First-principles data

MgPb2S3(11-20) surface [#164], 12.0 Å thick film; r²SCAN+SOC (remark: doubtful: it includes the strain energy of another functional's geometry); surface formation energy 0.32 J m-2
GdCd3(0001) surface [#194], 4.9 Å thick film; DFT (PBEsol); computed band gap 0.00 eV
LuAu3(100) surface [#59], 7.4 Å thick film; r²SCAN+rVV10 (remark: doubtful); D(E) averaged from about 0.2 eV below to about 0.2 eV above E_F 0.358 states/eV per atom
Zn6S5Se [#157], neutral S-site vacancy (site 1 of 2), supercell of 36 atoms; sX-LDA; computed largest gap near E_F 2.553 eV; computed E_LUMO − E_HOMO 2.553 eV
Zn2Al3(10-10) surface [#164], 9.7 Å thick film; DFT (PBEsol) (remark: doubtful); D(E) averaged from about 0.2 eV below to about 0.2 eV above E_F 0.371 states/eV per atom
W3Cr2(101) surface [#123], 11.9 Å thick film; HSE06 hybrid DFT; work function φ 4.33 eV
CaCu2Al [P63/mmc]; DFT (PBEsol); average volume per atom 18.7 Å3/atom
Hf2V3Pt [#166], neutral Pt on the Hf site, 24-atom supercell, elemental reference states; PET-MAD-S 1.6 (machine-learned potential); ΔE_f -0.50 eV